First-principles data

Within harmonic transition-state theory on rev-vdW-DF2, the reaction Ru(Cp)* + O* → Ru* + cyclo[CH(O)CHCHCHCH]* on Ru(10-11) (remark: this method missed its lab check on barriers; the path may rise further; a lower path, on which other bonds change too, may exist; only an estimate, as no saddle converged) is found to have a log10 of the forward rate constant in s⁻¹ (200 °C, per site at unit coverages) of -14.2, a log10 of the forward rate constant in s⁻¹ (300 °C, per site at unit coverages) of -9.7, a log10 of the forward rate constant in s⁻¹ (400 °C, per site at unit coverages) of -6.6 and a log10 of the backward rate constant in s⁻¹ (300 °C, per site at unit coverages) of 0.8.

the dissociation of adsorbed CH3CH2CH2C into adsorbed CH3CH2CHC and H on Mo(110) was studied in harmonic transition-state theory on rev-vdW-DF2 (remark: this method missed its lab check on barriers), where its log10 of the forward rate constant in s⁻¹ (200 °C) equals 10.0, its log10 of the forward rate constant in s⁻¹ (300 °C) equals 10.5, its log10 of the forward rate constant in s⁻¹ (400 °C) equals 10.8 and its log10 of the backward rate constant in s⁻¹ (300 °C, per site at unit coverages) equals 7.5.